Simulation summary

r2SCAN meta-GGA predicts that zirconium titanate (I4_1/a, no. 88) has a static dielectric constant of 30. Measurements on ZrTiO4 (phase not stated) find a static permittivity of 39.9 (ceramic, furnace-cooled (low) form). r2SCAN meta-GGA gives KTb2CuS4 (Cmcm) a static dielectric constant of 14. r2SCAN and PBEsol+U gives EuIr2P2 (P3_221, no. 154) a static dielectric constant of 50. r2SCAN and r2SCAN+rVV10 predicts that ZrSiTe4 (Cmc2_1, no. 36) has a static dielectric constant of 16.